Simulation summary

Formula	Space group	Case	Theory	Result
α-silicon nitride	-	substitutional cadmium impurity at the silicon site (CdSi)	the study of a defect (r²SCAN, against HSE06's band edges, with one trapped carrier's self-interaction removed)	defect's formation energy in mid-gap, under the growth that favours it 4.30 eV
AgCuHgSnSe4	I-4	interstitial Li	the study of a defect (r²SCAN, against HSE06's band edges)	defect's formation energy in mid-gap, under the growth that favours it 0.24 eV; interstitial's formation energy in mid-gap, from its element -1.80 eV